{"formula": "Ga2In5As2Sb5", "sg": "R3m", "xc": "DFT (PBEsol)", "volume [A^3/atom]": 31}